{"formula": "TeSe₂", "sg": "R3̄m", "case": "under biaxial strain of +3% in the (0001) plane", "xc": "CHGNet 0.3.0+D3(BJ) (machine-learned potential)", "remark": "doubtful: it relaxed to a cell whose proportions differ from the given one's by over 8%", "ΔE vs. the undeformed cell [meV atom⁻¹]": 3.180, "average of the two in-plane principal stresses (tension taken as positive) [GPa]": 0.664}
{"formula": "LaYLuAlO6", "sg": "R3", "xc": "GGA-PBEsol", "remark": "doubtful", "directionally averaged hole effective mass (harmonic mean) [m_0]": 1.634}
{"formula": "Ru-Cu-Al compound RuCu₂Al", "sg": "Pmmm", "xc": "r2SCAN+SOC", "ΔHf [eV atom⁻¹]": -0.25}
{"formula": "B2 ScCo", "xc": "DFT-LDA", "ΔHf [eV atom⁻¹]": -0.43}
{"formula": "TiCr3", "sg": "Immm", "xc": "HSE", "average volume per atom [Å3/atom]": 12.2}
{"formula": "LuNiF6", "sg": "R-3", "case": "on the lattice of LuRhF6", "xc": "GGA-PBEsol", "remark": "without LO-TO splitting", "top zone-centre optical mode [cm-1]": 586}
{"formula": "cubic magnesium peroxide", "xc": "GGA-PBEsol", "average volume per atom [Å3/atom]": 9.4}
{"formula": "SrCuBr₄ (strontium copper bromide)", "sg": "I4/mcm", "xc": "HSE", "theoretical electronic band gap [eV]": 1.51}
{"formula": "GaAl₃Sb₃As", "sg": "Pmm2", "xc": "HSE", "directionally averaged hole effective mass (harmonic mean) [m_0]": 0.189, "VRH shear modulus G [GPa]": 35.41, "isotropic Young's modulus in the Voigt–Reuss–Hill (VRH) scheme [GPa]": 88.51, "highest zone-center phonon frequency of the computed cell [cm-1]": 350.6, "ΔH_mix relative to GaAl₃As₄ (Pmm2) and GaAl₃Sb₄ (Pmm2) [meV atom⁻¹]": 27.86, "Poisson's ratio from the Hill-averaged bulk and shear moduli": 0.250}
{"formula": "Bi₃GaO (bismuth gallium oxide)", "sg": "Pm3̄m", "xc": "rMS-RPBEl", "average volume per atom [Å3/atom]": 24.4}
{"formula": "BaAsF", "sg": "Cmcm", "case": "-2% biaxial strain in the (001) plane", "xc": "rev-vdW-DF2", "ΔE vs. the undeformed cell [meV atom⁻¹]": 6.213, "average of the two in-plane principal stresses (tension taken as positive) [GPa]": -2.170}
{"formula": "Zr-W compound Zr₅W", "sg": "C2/m", "case": "constrained to the Ta₅W lattice", "xc": "PET-MAD-S 1.6 (machine-learned potential)", "remark": "without LO-TO splitting", "top zone-centre optical mode [cm-1]": 231}